DFT results

PBEsol+SOC predicts that zinc substituting for molybdenum in trigonal zirconium molybdate (ZrMo$_{2}$O$_{8}$) (P$\bar{3}$m1) (16.7% Zn) has a net spin moment of the cell of 3.999 μB, a largest spin moment on one atom of 1.407 μB and a largest orbital moment on one atom, in size of 0.021 μB.
r²SCAN+D3(BJ)-ATM gives a neutral Se vacancy (site 2 of 2) in Y2Se3 (C2/m) (30-atom cell) (remark: doubtful: the moment doesn't fit the electron count, so bands are partly filled on this k-mesh) a net spin moment of the cell of 1.216 μB and a largest spin moment on one atom of 0.079 μB.
SOGGA11 gives a neutral copper interstitial in trigonal BaFeS$_{2}$O$_{8}$ (P$\bar{3}$) (36-atom cell) a net spin moment of the cell of 11 μB and a largest spin moment on one atom of 3.412 μB.
r²SCAN+D3(BJ)-ATM gives Cl substituting for O (4-fold site) in TiTa3O6 (R-3) (1 in 24) a net spin moment of the cell of 0.999 μB and a largest spin moment on one atom of 0.176 μB.
r²SCAN gives a neutral germanium-on-niobium antisite defect in rhombohedral Nb$_{2}$Mn$_{3}$Ge (R$\bar{3}$m) (24-atom cell) (remark: doubtful) a net spin moment of the cell of 21.75 μB.
r²SCAN gives a neutral mercury-on-selenium antisite defect (site 3 of 4) in rhombohedral HgZn$_{5}$Se$_{6}$ (R3) (24-atom cell) (remark: doubtful) a net spin moment of the cell of 0.448 μB and a largest spin moment on one atom of 0.059 μB.
DD-r²SCANH gives phosphorus substituting for oxygen (site 3 of 3) in trigonal Ba$_{5}$Nb$_{4}$O$_{15}$ (P$\bar{3}$m1) (1 in 15) (remark: doubtful) a net spin moment of the cell of 0.500 μB and a largest spin moment on one atom of 0.203 μB.
LDA predicts that Si substituting for Ga (site 4 of 5) in In3Ga5Se6S2 (Pm) (1 in 10) (remark: doubtful) has a net spin moment of the cell of 0.111 μB and a largest spin moment on one atom of 0.041 μB.
PBEsol predicts that nitrogen substituting for oxygen in rhombohedral MgMnC$_{2}$O$_{6}$ (R$\bar{3}$) (1 in 18) has a net spin moment of the cell of 14 μB and a largest spin moment on one atom of 4.310 μB.
HSE06 gives lithium substituting for copper (site 2 of 3) in triclinic Co$_{2}$NiCu$_{3}$Al$_{6}$ (P1) (1 in 9) (remark: doubtful) a net spin moment of the cell of 6.905 μB.
r²SCAN predicts that Fe substituting for Zn (next to 3 Se and 1 Te) in Zn5Se4Te (Cm) (1 in 15) has a net spin moment of the cell of 4 μB and a largest spin moment on one atom of 3.425 μB.
r²SCAN gives copper substituting for titanium in rhombohedral barium titanium oxide (R3m) (1 in 9) a net spin moment of the cell of 3 μB and a largest spin moment on one atom of 0.987 μB.